Simulation summary

## C24H20O4PRe (I-4)
r2SCAN+rVV10 results
calculated minimum direct energy gap: 4.19 eV
calculated band gap including spin-orbit coupling: 4.11 eV

## Mn(SeO4)2 (C2/m)
r2SCAN+rVV10 results
shear modulus G: 11.9 GPa
E: 30.3 GPa
Poisson coefficient: 0.28
calculated density: 3.84 g/cc
bulk modulus (K): 16.6 GPa
universal anisotropic index: 8.6

## ZrIrGa5 (P4/mmm)
r2SCAN meta-GGA results
formation energy per atom: -0.52 eV/atom

## Rh2SnTe (P2_1/c)
r2SCAN meta-GGA results
Te 5s orbital occupancy per atom: 1.7
centroid of the occupied Te 5s PDOS (EF = 0): -12.94 eV
Te 5p orbital occupancy per atom: 3.9
centroid of the occupied Te 5p PDOS (EF = 0): -5.11 eV